Simulation summary

At the PBEsol level, rhombohedral Au3GeSc4 in R-3m shows an average DOS within approximately ±0.4 eV of the Fermi level of 0.834 states/eV per atom.

At the r2SCAN+SOC level, a neutral Pd vacancy in PdCuAl2 in P4/mmm (32-atom cell) shows an average DOS within approximately ±0.4 eV of the Fermi level of 0.209 states/eV per atom.

According to PBEsol, monoclinic Co4IrPt in C2 has an average DOS within approximately ±0.4 eV of the Fermi level of 1.291 states/eV per atom, a spin polarization near EF of -32.35 % and a max. atomic spin moment ms of 1.731 μB.

At the r2SCAN+SOC level, a neutral V_Ti center (site 1 of 2) in tetragonal Ir2TaTi5 in P-4m2 (32 atoms per supercell) shows an average DOS within approximately ±0.4 eV of the Fermi level of 1.098 states/eV per atom.

According to PBEsol, cubic Co2SiZn in Fm-3m has an average DOS within approximately ±0.4 eV of the Fermi level of 0.600 states/eV per atom.

At the PBEsol level, a neutral V_Ca center in monoclinic Al3Ca2Ir2 in C2/m (28 atoms per supercell) shows an average DOS within approximately ±0.4 eV of the Fermi level of 0.480 states/eV per atom.

According to rVV10, MoVS2Se2 in P-6m2 has an average DOS within approximately ±0.4 eV of the Fermi level of 0.402 states/eV per atom, a spin polarization near EF of -27.95 % and a max. atomic spin moment ms of 0.750 μB.

According to r2SCAN+SOC, Li substituting for Mo in MoAl5 in R-3c (1 in 8) has an average DOS within approximately ±0.4 eV of the Fermi level of 0.278 states/eV per atom.